DFT results

Task: estimate the r²SCAN+rVV10 result for the reaction [C6H4FN]H* + Hf(NMe2)4 → [C6H4FN]Hf(NMe2)3* + HNMe2 (Hf(NMe2)4 = tetrakis(dimethylamido)hafnium) at a full inhibitor layer of FC6H4NH2 (bound by FC6H4NH2 + OH* → C6H5NF* + H2O; 3.3 per nm²) on amorphous HfO<sub>2</sub> with 6.7 OH/nm² (1.19 nm² cell) (remark: not checked against measurements; one patch of a glass that a learned potential made; other bonds change too).
Answer: ΔE<sub>r</sub> for forming the adsorbed products from the non-interacting reactants 0.18 eV and reaction energy from the separated reactants to the separated products 0.17 eV